At the r²SCAN level, a (211) slab of Mo4 Nb1 Si3 (No. 140) shows a specific surface energy of 2.4 J m⁻².
According to r²SCAN, a (011) slab of Co6 Fe1 Mn1 (No. 38) has a specific surface energy of 2.6 J m⁻².
According to r²SCAN, the (11-20) surface of ScMnSi (P-62m) has a specific surface energy of 1.7 J m⁻².
At the r²SCAN level, a (100) slab of In1 Pr1 Pt4 (No. 216) shows a specific surface energy of 1.3 J m⁻².